Computed values

pristine Pt(100), recoil ejection of Pt from the surface, kick along the outward normal to the Pt atom, which has 8 Pt-Pt bonds to the surface and is outermost, 1.23 nm² cell at 0 K; r2SCAN+rVV10 on r2SCAN geometries (remark: the same calculation in r2SCAN missed its lab check on differences between elements' cohesive energies); unrelaxed binding energy of Pt (cost of removal as a neutral atom, all atoms fixed): 6.99 eV
cubic ZnS (F-43m) containing 8.0×10²⁰ cm⁻³ substitutional Br on S sites (3.12% site fraction), periodic array of neutral dopants, at the undoped r2SCAN lattice, site symmetry -43m; r2SCAN (remark: not checked against measurements); average Br nearest-neighbor distance: 2.622 angstrom; off-site displacement of the bromine atom: 0.00 angstrom; average first-shell distance around the replaced atom in the undoped lattice: 2.334 angstrom
amorphous In-Ga-Zn oxide (In:Ga:Zn = 4:1:1), O atom (bonded to 3 In and 1 Ga; 3.34 Å from the defect) at an O vacancy holding two H (charge +2; as one H on metal and a hydroxyl; the missing O was bonded to 3 In and 1 Zn; nearest metals In at 2.1 Å, In at 2.3 Å, Zn at 2.3 Å, In at 2.6 Å and Ga at 3.3 Å); LAK on r2SCAN geometries (remark: such values missed their lab check; a learned potential made the glass); ¹⁷O QCC (C_Q): 2.07 MHz
α-cristobalite SiO2(101) with 4.9 Cl per nm², etch step (*O)3SiCl + HF(g) + NH3(g) → (*O)2SiClF + *OH + NH3(g) (HF breaking the Si-O back bond, with NH3 as the proton's relay), 1.63 nm² cell; HSE06-D3(BJ)//r2SCAN+rVV10 with a CCSD(T) cluster correction (remark: not checked against measurements; a better way to the gas may need less); E_des of the gaseous product: 0.56 eV
silicon, Ge_Si–Si_i pair, net spin 1 μB at charge +1 and 0 μB at charge 0, in a metastable form at charge 0; HSE06 (remark: one charge is never the lowest (negative U); it has rearranged away from the named sites; such values missed their lab check); energy released on relaxing charge state +1 from the equilibrium geometry of charge state 0 to its own: 0.34 eV; energy released on relaxing charge state 0 from the equilibrium geometry of charge state +1 to its own: 0.21 eV
splitting of the Ta–N bond of TaO(OH)2-NHTaO(OH)2 (a molecular model of the oxidised surface of tantalum nitride) on reaction with H3PO4 in water, 3 further explicit waters, etchant at 1 mol/L, a path on which the metal first binds the new group; r2SCAN-D4/SMD//B3LYP-D4 (remark: this method missed its lab check; another path, with a much lower barrier, may be taken instead; rough, as its top isn't a saddle; the metal has fewer neighbors than in many solids, so may react far more easily than its film; the metal may hold too few waters; ωB97M-V's barriers on metals are below measured ones; forms with a further bridge, which can be much lower, were left out); free energy of activation ΔG_act (25 °C, max. rise from reactants or any prior minimum): 39.5 kJ/mol; log10 k (Eyring, per bond, k in s⁻¹, 25 °C, 1 M etchant): 5.9
W at the Σ19(331)[1-10] STGB in fcc Cu, one solute atom per 1.11 nm²; r2SCAN (remark: not checked against measurements); segregation energy to the free surface, referenced to a substitutional solute in bulk Cu, most favourable site on either fracture surface (negative favours segregation): -0.17 eV
one F atom replacing one O atom in amorphous In-Ga-Zn oxide (In:Ga:Zn atomic ratio 2:3:1); HSE06 (relaxed in HSE06) (remark: a learned potential made the glass; not checked against measurements; some of the neutral vacancies are shallow in r2SCAN, and may ionise in a larger cell); standard deviation over sites of the Fermi level, counted upwards from the conduction band minimum, at which the ion takes two electrons and parts into a neutral O vacancy and a distant ion (charge +1): 0.28 eV
amorphous In-Ga-Zn oxide (In:Ga:Zn = 2:1:3), O atom (bonded to 2 In and 2 Zn; 2.78 Å from the defect) at an O vacancy holding one H (charge +1; as H on metal; the missing O was bonded to 2 In and 1 Ga; nearest metals In at 2.1 Å, In at 2.3 Å, Ga at 2.7 Å, Zn at 3.0 Å and Ga at 3.2 Å); r2SCAN (remark: such values missed their lab check; a learned potential made the glass; includes a lasting rearrangement of the glass); ¹⁷O QCC (C_Q): 3.29 MHz; quadrupole asymmetry parameter η: 0.40
Ge at the (10-12)[1-210] symmetric tilt grain boundary of hcp Ru, one solute atom per 0.69 nm²; r2SCAN (remark: only its sign was checked against measurements); change in Griffith work of interfacial separation per solute atom (Rice-Wang, negative if embrittling), solute at the energetically preferred site on either fracture surface: -1.49 eV; segregation-induced change in ideal work of fracture per unit area, solute at its most stable site on either fracture surface: -0.35 J/m^2
cyclo[C(CH3)(SiCl3)CHCHCHCH]* → cyclo[C(CH3)(SiCl2)CHCHCHCH]* + Cl* on the Si-terminated ZrSi2(021) surface (axes c < a < b); RPBE//rev-vdW-DF2 (remark: not checked against measurements); ΔE of reaction with adsorbates at infinite separation: -0.69 eV
short-circuited capacitor of tetragonal P4mm PbZr0.5Ti0.5O3(001) with Ir-terminated IrAl(001) electrodes, 17 cation planes thick, ending in PbO, ordered alloy, CsCl-type IrAl strained to fit the film, abrupt single-domain model; r2SCAN+rVV10 (remark: not checked against measurements); average out-of-plane polar off-centering of cations relative to anions in the bulk: 0.42 angstrom
aqueous conversion of [Fe(C4H5O6)(H2O)4]⁺ (octahedral, quintet, ligand bound by 1 alcohol OH and 1 carboxyl O, protonated at alcohol O, carboxyl O and coordinated alcohol O) to [Fe(C4H5O6)(H2O)5]⁺ (octahedral, quintet, ligand bound by 1 carboxyl O, protonated at alcohol O ×2 and carboxyl O), balanced by liquid water; ligand, in any protonation state: L-tartrate; PBE0-D3(BJ)/SMD//B3LYP-D4 with no outer waters (remark: not checked against measurements); ΔG°(25 °C): 1.0 kJ/mol
one Se atom on free-standing monolayer h-BN with a vacancy cluster of one B and its three nearest neighbours; r2SCAN+rVV10 (remark: bonds of the sheet break open; only between two bound sites, not for getting free; leaving the opening costs more); ZPE correction to Ea for passing through the sheet, from the adsorbed configuration: 0.00 eV
gaseous As(NEtMe)2, name: bis(ethylmethylamido)arsenic; ωB97M-V//ωB97X-D3(BJ) (remark: not checked against measurements); adiabatic IP: 5.71 eV
C_O with an additional H near the a-SiO2/a-InGaZnO4 interface, model 2, 1.9 Å into the amorphous InGaZnO4 from interface 1; r2SCAN (remark: one site in one model; includes a wider rearrangement of the stack; an unsure charge correction; the passivant doesn't stay bonded at the defect; its depth differs with its charge; not checked against measurements); passivation reaction energy referenced to H2 molecules, with the Fermi level at mid-gap of amorphous InGaZnO4 (negative = exothermic): -1.48 eV
4H-silicon carbide [P63mc], Cr_i migration, path: the lowest for long-range travel within one plane, charge +1; r2SCAN (remark: a change of spin could lower the barrier; the supercell may bias an open shell's anisotropy; not checked against measurements); biaxial strain sensitivity of the activation energy for migration, (001) plane, tension positive: 5 meV/%; smallest signed change in migration barrier per unit tensile strain over all orientations, uniaxial stress along [100]: -40 meV/%; (∂Em/∂ε)_max over orientations, uniaxial stress along [100], tension positive: 34 meV/%
ordered Hf0.5Zr0.5O2 [Pc], La_Zr–Ta_Hf pair, polar orthorhombic phase, Hf and Zr in alternate (001) planes, charge +1, spin 1/2, about C1 symmetry, nucleus: Hf with 7 O at 2.02 to 2.28 Å, 4.02 Å from the atom with the most spin; HSE06 (remark: a lower, rearranged state exists; the isotropic part lacks core polarization); smallest-magnitude principal value of the ¹⁷⁷Hf hyperfine tensor: 9.63 MHz; ¹⁷⁷Hf principal hyperfine coupling constant (middle by magnitude): 9.86 MHz; ¹⁷⁷Hf principal hyperfine coupling constant (largest in magnitude): 25.0 MHz
*Ti(CH3)2 → *Ti(CH2)(CH3) + *H on the Si/Ti-terminated Ti5Si3(0001) facet; rev-vdW-DF2 (remark: the program warned about an electronic state); breaking C-H bond distance at the TS: 1.58 angstrom; magnitude of the TS imaginary frequency with the slab atoms held fixed: 1166 cm-1; net Bader charge on the adsorbate in the activated complex: -0.28 e; zero-point energy contribution to the forward activation barrier: -0.16 eV
the aqueous cleavage of the B-O bond of B(OH)2-OSi(OH)3 (a cluster model of borosilicate glass) by H3PO4 with H3O⁺, 3 further explicit waters, etchant at 1 mol/L, its parts already together, associative path; ωB97M-V/C-PCM//B3LYP-D4 (remark: this method missed its lab check; in ωB97M-V/SMD it lies below a neighboring minimum, so is no barrier from that side); Gibbs energy ΔG of transition state 2 (transfer of hydrogen) relative to the infinitely separated reactants at 25 °C: 73.6 kJ/mol; ΔG‡ for B-O bond cleavage via TS3 measured from the separated reactants at 25 °C: 67.1 kJ/mol
inverse spinel zinc orthostannate [P4122], B_O, on the 8d site with 2 Zn + 2 Sn neighbours at a mean 2.11 Å, in the growth that favours it most, with chemical potentials relative to the elements of -2.44 eV for B and -2.81 eV for O; r2SCAN with HSE06 band edges (remark: a lower state may be missing; an unsure finite-size correction; not checked against measurements); ΔEf(q = +5) with the Fermi energy at the VBM: -6.58 eV
bare Ir(111) surface, surface Ir atom (bonded to H and 9 Ir; level with the adsorbate-free surface's top heavy atom) beside intact adsorbed SiH2(NEt2)2, coverage 0.63 per nm²; RPBE ΔSCF on r2SCAN+rVV10 geometries (remark: its lab check passed, but had no case like this; at best metastable, as a reacted form is lower); Ir 4f7/2 core-level binding energy relative to EF (calibrated against one experimental peak): 60.45 eV; ΔEB(Ir 4f7/2) relative to the substrate line: -0.35 eV
a-SiOₓ (x = 1.5, Si44O66 model), reaction Si-O + NH3 → Si-NH2 + H-O of one molecule with one Si-O bond, at one 1.63 Å bond picked for a low product, with the attacked Si bonded to 4 O, and the leaving O to 2 Si at an angle of 153° to the bond; r2SCAN on r2SCAN+rVV10 geometries (remark: the same calculation in r2SCAN+rVV10 missed its lab check on reaction energies; the glass is a bond-switching model); ΔrE relative to the infinitely separated molecule and glass, negative if exoergic: 0.21 eV
intermediate in the gas-phase ligand metathesis RuHCl(CO)3 + AlH3 → RuH2(CO)3 + AlH2Cl, singlet, with both the old and the new bonds; ωB97M-V//ωB97X-D3(BJ) (remark: not checked against measurements); H − H(separated reactants) at 298 K: -228.9 kJ/mol
the (33-65) twin boundary in WC-type TaN; RPBE (remark: not checked against measurements; a lower structure may exist; the cut leaves faces that lie above the crystal's plain ones); W_sep (work of separation): 3.02 J/m^2
beta-Si3N4 [P63/m], Hg on Si's site, charge -3, spin 1/2, about Cs symmetry; DD-PBE0 on HSE06 geometries (remark: this charge is never the stable one); spin population summed over all Hg atoms: 0.46 electrons; spin population summed over all N atoms: 0.50 electrons; spin population summed over all Si atoms: 0.05 electrons
a-GaZnO (Ga:Zn = 5:1), O atom (neighbours Ga at 1.82 Å (which has 4 O), Ga at 1.89 Å (5 O), Zn at 2.02 Å (4 O); 2.53 Å from the defect) at an O vacancy holding one H (charge +1; as H on metal; the missing O was bonded to 2 Ga and 1 Zn; nearest metals Ga at 1.8 Å, Ga at 2.2 Å, Zn at 2.4 Å, Ga at 2.9 Å and Ga at 3.1 Å); LAK ΔSCF on r2SCAN geometries (remark: not checked against measurements; a learned potential made the glass; without the cell's charged background, about 0.2 eV higher per unit of positive charge); O 1s binding energy relative to the average for oxygen in the defect-free film: -0.13 eV
SiH2I2* → SiH2I* + I* step on Si-terminated TaSi2(10-12) at a CH3 precoverage of 7.9 nm⁻², 1.53 nm² cell; r2SCAN+rVV10//rev-vdW-DF2 (remark: the same calculation in rev-vdW-DF2 missed its lab check on clean surfaces' barriers; the surface itself rearranges; an adsorbed state may be short-lived; the layer rearranges into a higher form than its reference, and a lower one may exist; the layer has a lower arrangement that the search missed; a lower path, on which other bonds change too, may exist; the barrier may be too low, as DFT didn't follow the whole path); reverse reaction barrier with respect to separately adsorbed products: 2.84 eV
Si on C's site near the interface of nitrided SiO2 on the polar faces of 4H-SiC, 0.4 Å into the 4H-SiC from interface 2, the C face, (000-1), of 4H-SiC against nitrided SiO2, at a site bonded to 1 O + 3 Si, Fermi level at the VBM of 4H-SiC, against Si and graphite; HISS (remark: one site in one model; includes a wider rearrangement of the stack; not converged with the cell's size; not checked against measurements); defect formation energy in charge state +2: -0.18 eV
initially bare hexagonal La2O3(0001), after adsorbing 1.7 HBr per nm², 1.20 nm² cell; HSE06//r2SCAN+rVV10; vacuum-level shift ΔE_vac from the unmodified surface, with the slab-interior potential as reference: 0.57 eV
gaseous Mg(NMe2), name: (dimethylamido)magnesium; G0W0@ωB97X-D3(BJ)//ωB97X-D3(BJ) (remark: not checked against measurements); ionisation energy of occupied level 7, counted from the highest, degenerate levels grouped: 14.4 eV; ionisation energy of occupied level 8, counted from the highest, degenerate levels grouped: 14.8 eV; ionisation energy of occupied level 9, counted from the highest, degenerate levels grouped: 15.2 eV; ionisation energy of occupied level 10, counted from the highest, degenerate levels grouped: 19.3 eV; ionisation energy of occupied level 11, counted from the highest, degenerate levels grouped: 22.2 eV; ionisation energy of occupied level 12, counted from the highest, degenerate levels grouped: 26.4 eV
Pca2₁ HfO2 with Ba on 6.25% and Ta on 12.5% of the cation sites, stress-free, one quasi-random Hf26Ta4Ba2O64 cell, uniform polarization reversal with oxygen crossing the cation planes, through Pbcm; PBEsol (remark: not checked against measurements); ferroelectric switching energy barrier: 100.9 meV per formula unit; E_reversed − E_initial (dopants fixed in place): 2.7 meV per formula unit; spontaneous polarization Ps (half the switched charge along c): 65.1 μC/cm²